crystal; system; functional; isotropic ¹³C hyperfine coupling constant [MHz]; b(¹³C) (where A∥ = a + 2b) [MHz]; ∫(ρ↑ − ρ↓) dV over the atom's Voronoi cell [electrons]
diamond (carbon); substitutional Cu dopant (Cu_C), charge -1, spin 1, about C2v symmetry, nucleus: C with 4 C at 1.54 to 1.56 Å, 2.86 Å from the atom with the most spin, mean of 2 alike; PBEsol on HSE06 geometries; 5.08; 0.58; 0.009